{"formula": "Ti2CoNi3Si6 (titanium cobalt nickel silicide)", "sg": "#38", "case": "+2% uniaxial strain along [001]", "xc": "DFT-PBEsol", "longest Ni bond length in the first coordination shell [Å]": 2.465, "average lateral strain [%]": -0.725}
{"formula": "Ni8GeSi3", "sg": "#44", "case": "at 2 GPa", "xc": "DFT-PBEsol", "longest Ni bond length in the first coordination shell [Å]": 2.613, "dilatation ΔV/V [%]": -0.895}
{"formula": "Ni3Ag3Sn2 intermetallic", "sg": "#25", "case": "-1% biaxial strain in the (010) plane", "xc": "DFT-PBEsol", "longest Ni bond length in the first coordination shell [Å]": 3.075, "ε_⊥ (normal to the (010) plane) [%]": 1.391}
{"formula": "Pt5NiGe2Si2", "sg": "#8", "case": "-2% biaxial strain in the (001) plane", "xc": "DFT (LDA)", "longest Ni bond length in the first coordination shell [Å]": 2.702, "ε_⊥ (normal to the (001) plane) [%]": 2.050}
{"formula": "Fe2Pt3Ni3 intermetallic", "sg": "#65", "xc": "DFT-PBE", "longest Ni bond length in the first coordination shell [Å]": 2.795}
{"formula": "VPtNi intermetallic", "sg": "#47", "case": "+3% biaxial strain in the (001) plane", "xc": "DFT-PBEsol", "longest Ni bond length in the first coordination shell [Å]": 2.736, "ε_⊥ (normal to the (001) plane) [%]": -1.961}
{"formula": "orthorhombic NiGe", "sg": "#62", "xc": "DFT-PBE", "longest Ni bond length in the first coordination shell [Å]": 2.830}
{"formula": "ZnFeNiO4", "sg": "Imma", "case": "+1% biaxial strain in the (100) plane", "xc": "DFT-PBE", "longest Ni bond length in the first coordination shell [Å]": 2.112, "ε_⊥ (normal to the (100) plane) [%]": -0.948}